First-principles data

r²SCAN predicts that monoclinic (P21/c) HfO2 with Sr on 3.12% of the cation sites and compensating vacancies on 1.56% of the O sites (clamped to the polar phase's (111) plane at -2% biaxial strain, in its own lowest orientation, one quasi-random Hf31SrO63 cell) (remark: not checked against measurements; the monoclinic phase is strongly distorted) has a theoretical band gap (counting any defect levels) of 4.48 eV.

HSE06 on r2SCAN+rVV10 geometries gives wurtzite-structure AlN containing 12.5 at.% zinc and 4.17 at.% molybdenum relative to total cations (stress-free, Al40Zn6Mo2N48 SQS supercell, one configuration) (remark: this method missed its lab check) a theoretical band gap (counting any defect levels) of 1.40 eV.

r2SCAN+rVV10 gives a 180° ferroelectric domain wall lying in the (21-30) plane of wurtzite BeO (stepped IDB* (a kink each 2½ cells), propagating through movement of those kinks, under +4% c-plane biaxial strain) (remark: not checked against measurements; small changes of the gap are unreliable) a theoretical band gap (of a single domain, on the supercell's k-mesh) of 7.67 eV, a theoretical band gap (with the walls, on the supercell's k-mesh) of 7.58 eV, a valence band edge relative to a single domain's of 0.05 eV and a conduction band edge relative to a single domain's of -0.03 eV.

DFT-LDA gives Pca2₁ ZrO2 with Ca on 3.12% and Mo on 3.12% of the cation sites (stress-free, Zr30CaMoO64 SQS supercell, one configuration) (remark: not checked against measurements) a theoretical band gap (counting any defect levels) of 1.85 eV.

DD-PBE0 on r2SCAN+rVV10 geometries predicts that (Y, Cl) co-doped anatase TiO2 (1 Y_Ti + 1 Cl_O in 8 f.u.) (lowest-energy arrangement identified, zero stress, space group Cm (No. 8)) (remark: not checked against measurements; functionals give different space groups) has a theoretical band gap of 3.83 eV.

HSE06 on r2SCAN+rVV10 geometries gives anatase TiO2 with 2 In for Ti and 1 O vacancy in 12 formula units (lowest arrangement found, stress-free, space group P1) (remark: not checked against measurements) a theoretical band gap of 4.31 eV.

HSE06 on r2SCAN+rVV10 geometries gives Ti-doped monoclinic HfO2 (P21/c) with 12.5% of cation sites substituted (stress-free, Hf28Ti4O64 SQS supercell, one configuration) (remark: not checked against measurements) a theoretical band gap (counting any defect levels) of 4.60 eV.

GGA-PBEsol predicts that anatase TiO2 co-doped with 1 Ca substituting for Ti and 2 interstitial H per 8 formula units (lowest-energy config. found, stress σ = 0, s.g. P1) (remark: not checked against measurements) has a theoretical band gap of 2.25 eV.

HSE06 on r2SCAN+rVV10 geometries predicts that the perovskite modification of LaAlO3 (biaxially strained (111) film, ε = -2%, space group C2/m) (remark: not checked against measurements; its symmetry isn't settled) has a theoretical band gap of 5.13 eV.

HSE06 on r2SCAN+rVV10 geometries gives charge-compensated Ca-doped tetragonal ZrO2 (P42/nmc) with Ca on 3.12% of cation sites and vacancies on 1.56% of O sites (on a (001) polar-phase template at 0% epitaxial strain, in its own energetically favored orientation, one Zr31CaO63 quasirandom configuration) (remark: not checked against measurements) a theoretical band gap (counting any defect levels) of 5.47 eV.

DFT-LDA predicts that layered hexagonal (held flat) GaN with Sc on 8.33% of the cation sites (clamped to the wurtzite phase's (0001) plane at -1% biaxial strain, one quasi-random Ga44Sc4N48 cell) (remark: the same calculation in HSE06 missed its lab check) has a theoretical band gap (counting any defect levels) of 2.41 eV.

r²SCAN gives tetragonal Hf0.5Zr0.5O2:Al,Ta (P42/nmc, 12.5% Al and 12.5% Ta relative to all cations) (stress-free, Hf12Zr12Al4Ta4O64 SQS supercell, one configuration) (remark: not checked against measurements; the tetragonal cell is distorted, and is tetragonal only on average) a theoretical band gap (counting any defect levels) of 4.14 eV.

HSE gives charge-compensated Ca-doped tetragonal Hf0.5Zr0.5O2 (P42/nmc) with Ca on 9.38% of cation sites and vacancies on 4.69% of O sites (stress-free, Zr15Hf14Ca3O61 SQS supercell, one configuration) (remark: not checked against measurements; the tetragonal cell is distorted, and is tetragonal only on average; nearer to cubic than to tetragonal) a theoretical band gap (counting any defect levels) of 5.51 eV.

DD-PBE0 on r2SCAN+rVV10 geometries predicts that anatase-type TiO2 with Ge occupying 1 of the Ti sites in 8 formula units (P-42m, stress-free) (remark: not checked against measurements) has a theoretical band gap of 3.49 eV.

HSE06 on r2SCAN+rVV10 geometries predicts that a 180° ferroelectric domain wall lying in the (11-20) plane of wurtzite ZnSe (armchair inversion domain boundary, +3% biaxial strain perpendicular to the c axis) (remark: not checked against measurements; small changes of the gap are unreliable) has a theoretical band gap (of a single domain, on the supercell's k-mesh) of 2.14 eV, a theoretical band gap (with the walls, on the supercell's k-mesh) of 2.13 eV, a valence band edge relative to a single domain's of 0.03 eV and a conduction band edge relative to a single domain's of 0.02 eV.

HSE06 on r2SCAN+rVV10 geometries gives polar orthorhombic (Pca21) ZrO2 ((101) film at +1% biaxial strain) (remark: not checked against measurements) a theoretical band gap of 5.52 eV.

r2SCAN+rVV10 gives the SnS-type GeSe monolayer (under +2% uniaxial strain along the armchair direction, zigzag lattice constant fixed, relaxed from a polar initial structure) (remark: not checked against measurements) a theoretical band gap of 1.73 eV.

HSE06 on r2SCAN+rVV10 geometries predicts that polar orthorhombic (space group No. 29) Hf0.5Zr0.5O2 with Al on 6.25% of cation sites, compensating V_O on 1.56% and uncompensated V_O on 1.56% of O sites (zero stress, single Hf15Zr15Al2O62 SQS, lowest-energy unconstrained switching path found, 32 f.u. reversed) (remark: the saddle is unconfirmed) has a theoretical band gap (at the transition state) of 2.42 eV.

HSE06 on r2SCAN+rVV10 geometries gives tetragonal (P42/nmc) Hf0.5Zr0.5O2 doped with 6.25 at.% Ti (cation basis) (on a (111) polar-phase template at -1% epitaxial strain, in its own energetically favored orientation, one Hf15Zr15Ti2O64 quasirandom configuration) (remark: not checked against measurements; the tetragonal cell is distorted, and is tetragonal only on average) a theoretical band gap (counting any defect levels) of 5.14 eV.

DD-PBE0 on r2SCAN+rVV10 geometries predicts that Sc-doped rutile TiO2 with 2 Sc replacing Ti and 1 O vacancy per 8 formula units (lowest-energy ordering sampled, (001) thin film, biaxial misfit strain of +2%, Imm2 structure) (remark: not checked against measurements) has a theoretical band gap of 3.90 eV.

r²SCAN gives antipolar orthorhombic (Pbca) Hf0.5Zr0.5O2 with Ga on 3.12% of the cation sites and Ta on 3.12% of the cation sites (stress-free, one quasi-random Hf15Zr15GaTaO64 cell) (remark: not checked against measurements) a theoretical band gap (counting any defect levels) of 4.16 eV.

HSE06 on r2SCAN+rVV10 geometries predicts that wurtzite GaN containing 33.3 at.% yttrium relative to total cations ((0001) film, biaxial strain ε = -2%, one Ga32Y16N48 quasirandom cell, lowest-lying unconstrained +P to −P path found, 48 f.u.) has a theoretical band gap (at the transition state) of 3.10 eV.

HSE06 on r2SCAN+rVV10 geometries gives vacancy-compensated Ga-doped ZrO2 (monoclinic, P21/c) with 12.5% Ga on cation sites and 3.12% vacancies on O sites (on a (001) polar-phase template at -2% epitaxial strain, in its own energetically favored orientation, one Zr28Ga4O62 quasirandom configuration) (remark: not checked against measurements) a theoretical band gap (counting any defect levels) of 5.29 eV.

HSE06 on r2SCAN+rVV10 geometries predicts that wurtzite AlN containing 33.3 at.% lanthanum relative to total cations ((0001) epitaxial film, -3% biaxial strain, alloy modeled by one Al32La16N48 SQS) (remark: this method missed its lab check) has a theoretical band gap (counting any defect levels) of 3.05 eV.

r2SCAN+rVV10 predicts that rock-salt MgO with 4 Ca for Mg in 16 formula units (one quasi-random cell, stress-free, space group P1) (remark: not checked against measurements) has a theoretical band gap of 5.11 eV.

HSE06 on r2SCAN+rVV10 geometries gives tetragonal (P42/nmc) HfO2 with Ce on 6.25% of the cation sites (clamped to the polar phase's (001) plane at 0% biaxial strain, in its own lowest orientation, one quasi-random Hf30Ce2O64 cell) (remark: not checked against measurements) a theoretical band gap (counting any defect levels) of 4.22 eV.

HSE06 on r2SCAN+rVV10 geometries gives Ce-doped monoclinic ZrO2 (P21/c) with 6.25% of cation sites substituted (on a (111) polar-phase template at +3% epitaxial strain, in its own energetically favored orientation, one Zr30Ce2O64 quasirandom configuration) (remark: not checked against measurements) a theoretical band gap (counting any defect levels) of 4.18 eV.

rev-vdW-DF2 gives a bilayer van der Waals heterostructure of SnSe2 on HfSe2 with parallel AbC BcA stacking (stacking sequence read from the bottom up, capital letters denote anions, lattice-matched by strain) (remark: not checked against measurements) a theoretical band gap of 0.42 eV.

HSE06 on r2SCAN+rVV10 geometries gives oxygen-deficient antipolar Pbca HfO2 with cation fractions of 12.5% Gd and 6.25% Ge compensated by vacancies at 3.12% of the oxygen positions (stress-free, Hf26Gd4Ge2O62 SQS supercell, one configuration) (remark: not checked against measurements; a more distorted form of the stress-free antipolar phase is lower; 4f levels left out) a theoretical band gap (counting any defect levels) of 5.31 eV.

DFT-LDA gives wurtzite ZnO with Be on 8.33% of the cation sites ((0001) film at +1% biaxial strain, one quasi-random Zn44Be4O48 cell) (remark: the same calculation in HSE06 missed its lab check) a theoretical band gap (counting any defect levels) of 1.08 eV.

DFT-LDA predicts that wurtzite Al0.67Sc0.33N containing 16.7 at.% gallium relative to total cations ((0001) epitaxial film, -1% biaxial strain, alloy modeled by one Al24Sc16Ga8N48 SQS) (remark: the same calculation in HSE06 missed its lab check) has a theoretical band gap (counting any defect levels) of 3.40 eV.

GGA-PBEsol predicts that cubic rocksalt (B1) GaN with calcium and titanium substituting 8.33% and 8.33% of the cations, respectively (stress-free, Ga40Ca4Ti4N48 SQS supercell, one configuration) (remark: the same calculation in HSE06 missed its lab check) has a theoretical band gap (counting any defect levels) of 1.42 eV.